DFT results

Task: estimate the PBE+D3(BJ) result for rhombohedral Al2 O3 (space group R-3) (-1% uniaxial deformation along [0001]).
Answer: strain-induced change in total energy 0.903 meV/atom and uniaxial normal stress (compression negative) -3.291 GPa

Q: What does PET-OMAD-S (machine-learned potential) give for monoclinic Ge1 Hf1 O8 Si2 (space group Pm) ((010) biaxial strain, ε = +3%)?
A: The strain-induced change in total energy is 21.74 meV/atom and the average in-plane normal stress (+ tensile, − compressive) is 11.56 GPa.

Task: estimate the rev-vdW-DF2 result for hexagonal In2 S1 Se1 (space group P-6m2) ((0001) biaxial strain, ε = +1%).
Answer: strain-induced change in total energy 1.369 meV/atom and average in-plane normal stress (+ tensile, − compressive) 0.776 GPa

Q: What does LDA give for tetragonal C3 Si1 (space group P-4m2) ((001) biaxial strain, ε = +1.5%)?
A: The strain-induced change in total energy is 6.862 meV/atom and the average in-plane normal stress (+ tensile, − compressive) is 8.993 GPa.

Task: estimate the PBEsol result for TiNbCo6 (space group P4/mmm) (+2% uniaxial strain along [001], other dimensions held) (remark: doubtful).
Answer: strain-induced change in total energy 4.455 meV/atom

Task: estimate the EAM (force field) result for tetragonal Co2 Fe3 Ni1 (space group P4/mmm) (shear strain of +5.4% between the [100] and [001] directions).
Answer: strain-induced change in total energy 12.54 meV/atom and shear stress 6.513 GPa

Q: What does CHGNet 0.3.0 (machine-learned potential) give for perovskite BaSnO3 (+1% strain along the [111] axis, no transverse cell relaxation)?
A: The strain-induced change in total energy is 0.803 meV/atom and the uniaxial normal stress (compression negative) is 1.741 GPa.

Task: estimate the PET-OMAD-S+D3(BJ) (machine-learned potential) result for orthorhombic Ag1 Bi1 I4 (space group Imma) (shear strain of +1.5% between the [100] and [001] directions).
Answer: strain-induced change in total energy 0.224 meV/atom and shear stress 0.139 GPa

Task: estimate the PET-MAD-S 1.6 (machine-learned potential) result for TiHfCN (space group R3m) (+0.5% uniaxial strain along [11-20]).
Answer: strain-induced change in total energy 0.275 meV/atom and uniaxial normal stress (compression negative) 1.788 GPa

Q: What does r²SCAN+rVV10 give for orthorhombic I1 P1 Sn2 (space group Pmc21) ((100) biaxial strain, ε = -1.5%) (remark: doubtful: it includes the strain energy of another functional's geometry)?
A: The strain-induced change in total energy is 1.742 meV/atom.

Task: estimate the GFN1-xTB (tight binding) result for tetragonal Mo1 W7 (space group P-4m2) (-1.6% uniaxial deformation along [001]).
Answer: strain-induced change in total energy 8.119 meV/atom and uniaxial normal stress (compression negative) -9.432 GPa

Task: estimate the CHGNet 0.3.0 (machine-learned potential) result for tetragonal Ag2 Au2 Pd1 Sb1 (space group P-4m2) (shear strain of +4.5% between the [110] and [001] directions).
Answer: strain-induced change in total energy 1.390 meV/atom and shear stress 0.444 GPa

Q: What does CHGNet 0.3.0 (machine-learned potential) give for GaFeO3 (space group R32) (+1.2% biaxial strain in the (11-20) plane) (remark: not the ground state)?
A: The strain-induced change in total energy is 1.858 meV/atom and the average in-plane normal stress (+ tensile, − compressive) is 2.437 GPa.

Task: estimate the PET-MAD-S 1.6 (machine-learned potential) result for monoclinic WO3 (space group P21/c) (+2% uniaxial deformation along [010]).
Answer: strain-induced change in total energy 1.343 meV/atom and uniaxial normal stress (compression negative) 1.078 GPa

Task: estimate the PET-OMAD-S+D3(BJ) (machine-learned potential) result for trigonal Al1 Ga1 N2 (space group P3m1) ((0001) biaxial strain, ε = +2%).
Answer: strain-induced change in total energy 11.33 meV/atom and average in-plane normal stress (+ tensile, − compressive) 8.250 GPa

Q: What does AM05 give for tetragonal HfO2 (-2.4% uniaxial deformation along [001])?
A: The strain-induced change in total energy is 6.572 meV/atom and the uniaxial normal stress (compression negative) is -8.167 GPa.

Q: What does MEAM (force field) give for cubic Al1 N1 (space group F-43m) ((111) biaxial strain, ε = +2.25%)?
A: The strain-induced change in total energy is 11.72 meV/atom and the average in-plane normal stress (+ tensile, − compressive) is 7.762 GPa.

Q: What does PET-MAD-S 1.6 (machine-learned potential) give for monoclinic Al3 Ga2 (space group C2/m) (under biaxial strain of -3.6% in the (001) plane, other dimensions fixed)?
A: The strain-induced change in total energy is 22.60 meV/atom and the average in-plane normal stress (+ tensile, − compressive) is -6.806 GPa.

Q: What does r²SCAN+D3(BJ) give for t-Te ((0001) biaxial strain, ε = -1.6%)?
A: The strain-induced change in total energy is 1.575 meV/atom and the average in-plane normal stress (+ tensile, − compressive) is -0.462 GPa.

Task: estimate the PBE result for trigonal Mg4 Se1 Te3 (space group P3m1) (under biaxial strain of +1.5% in the (0001) plane, other dimensions fixed).
Answer: strain-induced change in total energy 3.664 meV/atom and average in-plane normal stress (+ tensile, − compressive) 1.169 GPa

Q: What does PET-MAD-S 1.6 (machine-learned potential) give for trigonal Au1 Hf3 Zn2 (space group P-3m1) (+3% uniaxial deformation along [0001])?
A: The strain-induced change in total energy is 4.126 meV/atom and the uniaxial normal stress (compression negative) is 2.234 GPa.

Q: What does PET-MAD-S 1.6 (machine-learned potential) give for a free-standing 2D crystal of B2 N1 P1 (+1.6% uniaxial strain along the shortest lattice vector)?
A: The strain-induced change in total energy is 3.881 meV/atom and the uniaxial stress (tension positive) is 2.287 N/m.

Task: estimate the MACE-MPA-0 (machine-learned potential) result for CoCu (space group P63/mmc) (+1% biaxial strain in the (0001) plane).
Answer: strain-induced change in total energy 2.925 meV/atom and average in-plane normal stress (+ tensile, − compressive) 3.988 GPa

Q: What does MACE-MPA-0 (machine-learned potential) give for orthorhombic Co1 Ge3 Pd2 Ti3 (space group Amm2) (+0.5% uniaxial deformation along [100])?
A: The strain-induced change in total energy is 0.129 meV/atom and the uniaxial normal stress (compression negative) is 0.567 GPa.

Q: What does PET-OMat-S (machine-learned potential) give for TiWSi4 (space group Amm2) (-3.6% biaxial strain in the (001) plane)?
A: The strain-induced change in total energy is 32.71 meV/atom and the average in-plane normal stress (+ tensile, − compressive) is -10.21 GPa.

Task: estimate the PET-OMat-S (machine-learned potential) result for hexagonal Mo2 N3 W1 (space group P63/mmc) ((0001) biaxial strain, ε = -1.6%).
Answer: strain-induced change in total energy 11.04 meV/atom and average in-plane normal stress (+ tensile, − compressive) -11.32 GPa

Q: What does GFN1-xTB (tight binding) give for monoclinic Ge1 N8 Si5 (space group Pm) ((010) biaxial strain, ε = +3%)?
A: The strain-induced change in total energy is 23.84 meV/atom and the average in-plane normal stress (+ tensile, − compressive) is 10.65 GPa.

Task: estimate the PET-OMAD-S (machine-learned potential) result for rhombohedral Li2 Nb1 O6 Ta1 (space group R3) ((0001) biaxial strain, ε = +2.4%).
Answer: strain-induced change in total energy 7.599 meV/atom and average in-plane normal stress (+ tensile, − compressive) 4.606 GPa

Task: estimate the PBE result for rhombohedral Sb (-1.5% uniaxial deformation along [1-100]).
Answer: strain-induced change in total energy 1.425 meV/atom and uniaxial normal stress (compression negative) -0.910 GPa

Task: estimate the GFN1-xTB (tight binding) result for zinc-blende BP (space group F-43m) (+1.5% biaxial strain in the (001) plane).
Answer: strain-induced change in total energy 5.562 meV/atom and average in-plane normal stress (+ tensile, − compressive) 4.858 GPa

Q: What does SevenNet-0 (machine-learned potential) give for tetragonal O5 Rb2 Sn2 (space group P4/mmm) (+2.4% uniaxial deformation along [100])?
A: The strain-induced change in total energy is 2.059 meV/atom and the uniaxial normal stress (compression negative) is 1.787 GPa.

Q: What does r2SCAN give for tetragonal Ru5 Ti1 W4 (space group P4/mmm) ((001) biaxial strain, ε = +1.6%) (remark: doubtful)?
A: The strain-induced change in total energy is 9.827 meV/atom.